Computed values

tantalum disilicide (P6222), Au substituting for Ta, chemical-potential range limited by precipitation of the pure elements or by vacancies forming spontaneously, without other compounds as competing phases by r2SCAN (remark: not checked against measurements) => E_sol(Au), Ta-rich, μ_Au = E_bulk(Au) 4.06 eV, E_sol(Au), Si-rich, μ_Au = E_bulk(Au) 2.68 eV